{"compound": "monoclinic HfO2", "system": "interstitial Co, charge +1, spin 1, about Ci symmetry, nucleus: Co with 4 O at 2.00 to 2.04 Å and 2 Hf at 2.48 Å, part of the defect and with the most spin", "method": "HSE", "remark": "transition-metal guests' couplings missed their lab check; the orbital term is left out, and may be large", "A_iso(⁵⁹Co) [MHz]": -114, "anisotropic ⁵⁹Co hyperfine parameter b (A∥ = a + 2b) [MHz]": 44.9}
{"compound": "wurtzite GaN", "space_group": "P63mc, no. 186", "system": "Co incorporated on the Ga sublattice, charge 0, spin 2, about Cs symmetry, nucleus: Co with 4 N at 1.94 to 1.96 Å, part of the defect and with the most spin", "method": "HSE", "remark": "transition-metal guests' couplings missed their lab check; the orbital term is left out, and may be large", "A_iso(⁵⁹Co) [MHz]": -133, "anisotropic ⁵⁹Co hyperfine parameter b (A∥ = a + 2b) [MHz]": 44.5}